Simulation summary

1. bixbyite In2O3 [Ia-3], Mg on In's site next to Si on In's site, charge +1, spin 1/2, on the In site with 6 O at a mean 2.18 Å and the In site with 6 O at a mean 2.19 Å, about C1 symmetry, nucleus: In with 6 O at 2.12 to 2.29 Å, 2.24 Å from the atom with the most spin: HSE (remark: a lower, rearranged state exists; the isotropic part lacks core polarization) principal ¹¹⁵In hyperfine value (smallest in size) -61.5 MHz, principal ¹¹⁵In hyperfine value (middle in size) -62.2 MHz, principal ¹¹⁵In hyperfine value (largest in size) -69.6 MHz
2. zinc-blende indium(III) phosphide, H-vacancy pair (H(i)–Vac(In)), charge -1, spin 1/2, about Cs symmetry, nucleus: In with 4 P at 2.53 to 2.59 Å, 6.41 Å from the atom with the most spin, mean of 2 alike: HSE (remark: the isotropic part lacks core polarization) principal ¹¹⁵In hyperfine value (smallest in size) 28.1 MHz, principal ¹¹⁵In hyperfine value (middle in size) 28.4 MHz, principal ¹¹⁵In hyperfine value (largest in size) 38.4 MHz